First-principles data

Task: estimate the r2SCAN+rVV10//rev-vdW-DF2 result for the reaction CH2CNC* + O* → CHCNC* + OH* on Ru(10-15) (remark: not checked against measurements).
Answer: energy of reaction with all species adsorbed separately 0.27 eV

Q: What does rev-vdW-DF2//r2SCAN+rVV10 give for the reaction O-H* + MoCl5 → O-MoCl4* + HCl at a full inhibitor layer of butylphosphonic acid (bound by BuPO3H2 + OH* → PC4H10O3* + H2O; 3.4 per nm²), less one molecule per cell, on a-SiO<sub>2</sub> slab with 4.1 surface OH per nm² (1.45 nm² supercell) (remark: not checked against measurements; one patch of a glass that a learned potential made; the slab has a lower form)?
A: The reaction energy before product desorption, relative to the separated reactants is -0.74 eV.

Task: estimate the optB88-vdW//rev-vdW-DF2 result for the Cl-transfer step from adsorbed SiCl<sub>2</sub> to the Mo(110) surface, SiCl<sub>2</sub>* → SiCl* + Cl* (remark: not checked against measurements).
Answer: energy of reaction with all species adsorbed separately -1.32 eV

Task: estimate the optB88-vdW//rev-vdW-DF2 result for the reaction SiH2N(CH3)2* → N(CH3)2* + SiH2* on Si/Ti-terminated C54-TiSi2(131) (axes a < b < c) (remark: not checked against measurements).
Answer: energy of reaction with all species adsorbed separately 0.03 eV